Computed values

At the r²SCAN+rVV10 level, amorphous Al29Ti27Zr25La19 oxide (remark: a learned potential made the glass) shows an electronic dielectric constant εel of 4.26 and a zero-frequency dielectric constant of 21.2.
According to r²SCAN+rVV10, Si22.7Y14.5O54N8.8 glass (remark: a learned potential made the glass) has an electronic dielectric constant εel of 3.16 and a zero-frequency dielectric constant of 9.98.